Computed values

crystal, symmetry, method, energy of formation [eV/atom]
SrMg₂PtSi, I4mm, r2SCAN meta-GGA, -0.65
Cs₂VBr₄F₂, C2/m, r2SCAN+U+rVV10, -2.02
TiMoB₂, Pmc2₁, r2SCAN meta-GGA, -0.85
PtSn5, I4/mcm, r2SCAN meta-GGA, -0.05
Sr₃EuN₂I₂, P3m1, r2SCAN+rVV10, -1.37
FeIn₂SnO₆, P1, r2SCAN+U, -1.82
LiCeF₄, I4₁/a, r2SCAN+U, -4.01
CaMn₂Sb₂, P-3m1, r2SCAN+rVV10, -0.62
Ru₂MnGe, P4/mmm, r2SCAN meta-GGA, -0.30
Y₄Ag₂ZnAl, R-3m, r2SCAN meta-GGA, -0.36
CaY₃Pt₄, Pm, r2SCAN meta-GGA, -1.26
ScCoIrB₂, I-4m2, r2SCAN meta-GGA, -0.66
MgRuIr₆, P4/mmm, r2SCAN meta-GGA, -0.13
RbTlOsF6, P312, r2SCAN meta-GGA, -2.19
Cs2U3Po2O14, P-1, r2SCAN meta-GGA, -2.52
CaZr(PO₄)₂, C2/m, r2SCAN meta-GGA, -3.03
Ca2Pt4Al3Ge, P-4m2, r2SCAN meta-GGA, -1.03
Ac4O4(PO4)Cl, Pmn21, r2SCAN meta-GGA, -3.47
AgIrS₂, R-3m, r2SCAN meta-GGA, -0.40
La₂ScSn₂, Immm, r2SCAN meta-GGA, -0.81
Ti₃Pt₂Zn, Pmma, r2SCAN meta-GGA, -0.76
Ca3Rh4Ge4, Immm, r2SCAN meta-GGA, -0.79
KMg₄(PO₄)₃, Pnnm, r2SCAN meta-GGA, -2.82
CuMnFeTe₄, P4₁22, r2SCAN meta-GGA, -0.21